DFT results

r²SCAN+rVV10 run on AsLa4PtS2 (P2/m) finished: abs. cross section per particle volume (small sphere in water, 400–700 nm) = 11 μm²/μm³, abs. cross section per particle volume (small sphere in water, 700–1350 nm) = 14 μm²/μm³
DFT (r2SCAN) run on Ba3Ga2Sn4 (C2/m) finished: abs. cross section per particle volume (small sphere in water, 400–700 nm) = 12 μm²/μm³, abs. cross section per particle volume (small sphere in water, 700–1350 nm) = 5.9 μm²/μm³
DFT (r2SCAN) run on TaAl5 (P6322) finished: abs. cross section per particle volume (small sphere in water, 400–700 nm) = 8.3 μm²/μm³, abs. cross section per particle volume (small sphere in water, 700–1350 nm) = 3.8 μm²/μm³
DFT (r2SCAN) run on Al5MgNi6 (Immm) finished: abs. cross section per particle volume (small sphere in water, 400–700 nm) = 21 μm²/μm³, abs. cross section per particle volume (small sphere in water, 700–1350 nm) = 8.9 μm²/μm³
DFT (r2SCAN) run on AgIr5S8 (F-43m) finished: abs. cross section per particle volume (small sphere in water, 400–700 nm) = 11 μm²/μm³, abs. cross section per particle volume (small sphere in water, 700–1350 nm) = 7.6 μm²/μm³
r²SCAN+rVV10 run on SrScSb (P4/nmm) finished: abs. cross section per particle volume (small sphere in water, 400–700 nm) = 11 μm²/μm³, abs. cross section per particle volume (small sphere in water, 700–1350 nm) = 8.4 μm²/μm³
DFT (r2SCAN) run on AlBiPd2 (P4/mmm) finished: abs. cross section per particle volume (small sphere in water, 400–700 nm) = 16 μm²/μm³, abs. cross section per particle volume (small sphere in water, 700–1350 nm) = 5.1 μm²/μm³
DFT (r2SCAN) run on LaRu3Si2 (P6/mmm) finished: abs. cross section per particle volume (small sphere in water, 400–700 nm) = 12 μm²/μm³, abs. cross section per particle volume (small sphere in water, 700–1350 nm) = 5.2 μm²/μm³
DFT (r2SCAN) run on TiPd (P4/mmm) finished: abs. cross section per particle volume (small sphere in water, 400–700 nm) = 18 μm²/μm³, abs. cross section per particle volume (small sphere in water, 700–1350 nm) = 5.2 μm²/μm³
DFT (r2SCAN) run on Al3Ba2Mg6 (P-62m) finished: abs. cross section per particle volume (small sphere in water, 400–700 nm) = 19 μm²/μm³, abs. cross section per particle volume (small sphere in water, 700–1350 nm) = 7.1 μm²/μm³
DFT (r2SCAN) run on Ge2Mn3SiZr3 (P-62m) finished: abs. cross section per particle volume (small sphere in water, 400–700 nm) = 14 μm²/μm³, abs. cross section per particle volume (small sphere in water, 700–1350 nm) = 4.6 μm²/μm³
DFT (r2SCAN) run on Ni2Tb2Zn (Immm) finished: abs. cross section per particle volume (small sphere in water, 400–700 nm) = 15 μm²/μm³, abs. cross section per particle volume (small sphere in water, 700–1350 nm) = 5.3 μm²/μm³
r²SCAN+rVV10 run on AsGa3Te3 (Cm) finished: abs. cross section per particle volume (small sphere in water, 400–700 nm) = 5.8 μm²/μm³, abs. cross section per particle volume (small sphere in water, 700–1350 nm) = 0.97 μm²/μm³
DFT (r2SCAN) run on MgTiZn2 (Fm-3m) finished: abs. cross section per particle volume (small sphere in water, 400–700 nm) = 18 μm²/μm³, abs. cross section per particle volume (small sphere in water, 700–1350 nm) = 7.1 μm²/μm³
DFT (r2SCAN) run on Ag8GaZn4 (C2/m) finished: abs. cross section per particle volume (small sphere in water, 400–700 nm) = 17 μm²/μm³, abs. cross section per particle volume (small sphere in water, 700–1350 nm) = 1.8 μm²/μm³
DFT (r2SCAN) run on AlAu2La8 (Imm2) finished: abs. cross section per particle volume (small sphere in water, 400–700 nm) = 18 μm²/μm³, abs. cross section per particle volume (small sphere in water, 700–1350 nm) = 3.9 μm²/μm³
r²SCAN+rVV10 run on AsBi3Ga4 (P-43m) finished: abs. cross section per particle volume (small sphere in water, 400–700 nm) = 9.1 μm²/μm³, abs. cross section per particle volume (small sphere in water, 700–1350 nm) = 4.3 μm²/μm³
DFT (r2SCAN) run on Y3Al3Si2 (Cmcm) finished: abs. cross section per particle volume (small sphere in water, 400–700 nm) = 14 μm²/μm³, abs. cross section per particle volume (small sphere in water, 700–1350 nm) = 5.4 μm²/μm³
DFT (r2SCAN) run on Ge2ScZn2 (Cmcm) finished: abs. cross section per particle volume (small sphere in water, 400–700 nm) = 10 μm²/μm³, abs. cross section per particle volume (small sphere in water, 700–1350 nm) = 4.2 μm²/μm³
DFT (r2SCAN) run on Sr2Mg7 (R-3m) finished: abs. cross section per particle volume (small sphere in water, 400–700 nm) = 21 μm²/μm³, abs. cross section per particle volume (small sphere in water, 700–1350 nm) = 3.9 μm²/μm³
DFT (r2SCAN) run on Nb2N (Pnnm) finished: abs. cross section per particle volume (small sphere in water, 400–700 nm) = 13 μm²/μm³, abs. cross section per particle volume (small sphere in water, 700–1350 nm) = 5.1 μm²/μm³
DFT (r2SCAN) run on AlFeMnTa (F-43m) finished: abs. cross section per particle volume (small sphere in water, 400–700 nm) = 12 μm²/μm³, abs. cross section per particle volume (small sphere in water, 700–1350 nm) = 5.4 μm²/μm³
DFT (r2SCAN) run on AgPt9Ta2 (P4/mmm) finished: abs. cross section per particle volume (small sphere in water, 400–700 nm) = 8.4 μm²/μm³, abs. cross section per particle volume (small sphere in water, 700–1350 nm) = 2.5 μm²/μm³
r²SCAN+U+rVV10 run on F2TlV (R-3m) finished: abs. cross section per particle volume (small sphere in water, 400–700 nm) = 53 μm²/μm³, abs. cross section per particle volume (small sphere in water, 700–1350 nm) = 2.6 μm²/μm³
DFT (r2SCAN) run on TiVAg (I4/mmm) finished: abs. cross section per particle volume (small sphere in water, 400–700 nm) = 13 μm²/μm³, abs. cross section per particle volume (small sphere in water, 700–1350 nm) = 4.2 μm²/μm³
DFT (r2SCAN) run on Ag8CuIn2 (C2/m) finished: abs. cross section per particle volume (small sphere in water, 400–700 nm) = 20 μm²/μm³, abs. cross section per particle volume (small sphere in water, 700–1350 nm) = 1.6 μm²/μm³
DFT (r2SCAN) run on LaAg7Zn5 (Imm2) finished: abs. cross section per particle volume (small sphere in water, 400–700 nm) = 24 μm²/μm³, abs. cross section per particle volume (small sphere in water, 700–1350 nm) = 2.7 μm²/μm³
r²SCAN+rVV10 run on Ca2SSn (R-3m) finished: abs. cross section per particle volume (small sphere in water, 400–700 nm) = 33 μm²/μm³, abs. cross section per particle volume (small sphere in water, 700–1350 nm) = 8.2 μm²/μm³
DFT (r2SCAN) run on TaNbRu (P3m1) finished: abs. cross section per particle volume (small sphere in water, 400–700 nm) = 8.1 μm²/μm³, abs. cross section per particle volume (small sphere in water, 700–1350 nm) = 2.3 μm²/μm³
DFT (r2SCAN) run on AlMoW2 (P4_2/mmc) finished: abs. cross section per particle volume (small sphere in water, 400–700 nm) = 9.2 μm²/μm³, abs. cross section per particle volume (small sphere in water, 700–1350 nm) = 3.6 μm²/μm³
DFT (r2SCAN) run on Ba2Pt6SbSn (C2/m) finished: abs. cross section per particle volume (small sphere in water, 400–700 nm) = 20 μm²/μm³, abs. cross section per particle volume (small sphere in water, 700–1350 nm) = 5.6 μm²/μm³
r²SCAN+rVV10 run on Bi3Ca9N2 (P-3m1) finished: abs. cross section per particle volume (small sphere in water, 400–700 nm) = 8.2 μm²/μm³, abs. cross section per particle volume (small sphere in water, 700–1350 nm) = 5.8 μm²/μm³